First-principles data

| Crystal | Symmetry | System | Method | Ionization potential [eV] |
|---|---|---|---|---|
| YGaI$_4$ | C2/m | two-dimensional (2D) nanosheet, 3 layers | DFT-r2SCAN | 5.36 |